RhAl (Pm-3m), dissolved Ta, rich limits set by the pure elements or spontaneous vacancies, ignoring other compounds
functional: optB86b-vdW on r2SCAN geometries
remark: the same calculation in r2SCAN missed its lab check; this route is in doubt
equilibrium activation energy of diffusion by Rh vacancies, from its most stable site (Rh-rich): 8.35 eV
equilibrium activation energy of diffusion by Rh vacancies, from its most stable site (Al-rich): 3.27 eV